Compound; Symmetry; Case; Functional; Result
MgIr2In; #123; neutral antisite Ir on the In sublattice, 32-atom cell; HSE06 hybrid DFT; electronic DOS in a window of about ±0.4 eV centered on the Fermi energy 0.303 states/eV per atom
FeMoO4; #216; N incorporated on the O sublattice, 1 in 16; HSE06 hybrid DFT; "electronic DOS in a window of about ±0.4 eV centered on the Fermi energy 0.005 states/eV per atom; total spin magnetic moment of the cell 17 μ_B; largest local magnetic moment (spin contribution) 3.889 μ_B"